AlB2-type MnB₂ | r²SCAN with spin–orbit coupling | orbital moments (spins along c, Mn) 0.010 μB | orbital moments (spins along a, Mn) -0.002 μB
Ca₂CoPt₄Ge₃ (P4̄m2, No. 115) | r2SCAN | quadrupole coupling size (Co) 13.2 MHz | highest NQR line (Co) 2.82 MHz
amorphous HfSiO4, Cr on Si's site, mean over sites, Fermi level at the valence band's top, against bcc Cr and Si | r2SCAN (remark: the same calculation in HSE06 failed its lab check; a learned potential made the glass) | formation energy (charge +2) 2.61 eV | formation energy (charge +1) 2.59 eV | formation energy (charge 0) 3.45 eV | formation energy (charge -1) 5.90 eV | formation energy (charge -2) 9.75 eV
Tl₂Zn₃TcF₁₂ (R3̄m, No. 166) | r²SCAN with spin–orbit coupling | magnetic anisotropy constant 0.036 MJ/m³ | magnetic anisotropy energy 0.064 meV per magnetic atom